Calculated properties

DFT-r2SCAN predicts that the (112) facet of WPd7 (I4/mmm) has a surface energy of 1.87 J/m2.
DFT-r2SCAN predicts that the (101) facet of Ga8Nb7SbO32 (Cm) has a surface energy of 0.94 J/m2.
DFT-r2SCAN gives the (221) facet of V2FeGe (P42/mmc) a surface energy of 2.22 J/m2.
DFT-r2SCAN gives the (311) facet of Y15RuAu16 (Fm-3m) a surface energy of 1.11 J/m2.
r²SCAN+rVV10 predicts that the (310) surface of Al2SeS2 (I41md) has a surface energy of 0.64 J/m2.
r²SCAN+rVV10 predicts that the (103) surface of In4Sb3Se (I-42m) has a surface energy of 0.46 J/m2.
r²SCAN+rVV10 predicts that the (100) facet of Ti4Cd2N (Fd-3m) has a surface energy of 1.57 J/m2.
DFT-r2SCAN gives the (031) facet of HfVW (Imma) a surface energy of 2.88 J/m2.
DFT-r2SCAN predicts that the (10-10) facet of Ru7B3 (P63mc) has a surface energy of 2.66 J/m2.
DFT-r2SCAN gives the (001) facet of Ga16Sn7TcO32 (Cm) (remark: may be polar) a surface energy of 0.76 J/m2.
r²SCAN+rVV10 predicts that the (100) facet of cubic perovskite SrSnO3 has a surface energy of 1.44 J/m2.
r²SCAN+rVV10 gives the (321) surface of Th2Ag (I4/mcm) a surface energy of 1.42 J/m2.